With r2SCAN+D3(BJ), we obtain for Cd2PbI6 (space group #160) (remark: doubtful: it includes the strain energy of another functional's geometry) a formation energy of -0.96 eV per atom.
Calculations on ordered CrP0.5As0.5 (space group #187) with optB88-vdW (remark: doubtful: it includes the strain energy of another functional's geometry) yield a formation energy of -0.23 eV per atom.
Calculations on GeScSbS4 (space group #160) with DFT-r2SCAN (remark: doubtful: it includes the strain energy of another functional's geometry) yield a formation energy of -0.89 eV per atom.
With PET-OMat-S (machine-learned potential), we obtain for ordered Si2.5Ge0.5C2 (space group #160) a formation energy of -0.02 eV per atom.
Calculations on double perovskite TaHoEu2O6 with PBE+U yield a formation energy of -3.60 eV per atom.
With DFT (LDA), we obtain for GaAlAsSb (space group R3m) a formation energy of -0.24 eV per atom.
Calculations on ZrSiTe (space group #129) with PBE+D3(BJ) yield a formation energy of -0.89 eV per atom.
Calculations on ordered Ta0.75Nb0.25P (space group #25) with DFT-PBEsol (remark: doubtful: it includes the strain energy of another functional's geometry) yield a formation energy of -1.04 eV per atom.
With DFT-PBEsol, we obtain for Au4Ni (space group #229) a formation energy of 0.33 eV per atom.
With PET-MAD-S 1.6 (machine-learned potential), we obtain for PbSnSi (space group #156) (remark: doubtful: it relaxed to a cell whose proportions differ from the given one's by over 8%) a formation energy of 0.24 eV per atom.
With PET-OMAD-S (machine-learned potential), we obtain for a sheet of ZrPtS3Se a formation energy of -0.91 eV per atom.
With DFT-r2SCAN, we obtain for Al4TaTi (space group #38) (remark: doubtful: it includes the strain energy of another functional's geometry) a formation energy of -0.34 eV per atom.